DFT results

Ni2Cu intermetallic in #71 was studied in r2SCAN, where its formation energy per atom equals 0.06 eV atom⁻¹.
ScTiAl6 intermetallic in #123 was studied in r2SCAN, where its mean atoms-in-molecules (AIM) basin volume for Sc equals 11.4 Å³, its mean atoms-in-molecules (AIM) basin volume for Ti equals 12.3 Å³ and its mean atoms-in-molecules (AIM) basin volume for Al equals 17.7 Å³.
Rb2Mg3NpF12 in R-3m was studied in r2SCAN, where its magnetisation μ_0M equals 0.14 T.
La2AgAu2 in P4/mbm was studied in r2SCAN, where its ε_1 at 633 nm equals -6.8 and its ε″(633 nm) equals 9.6.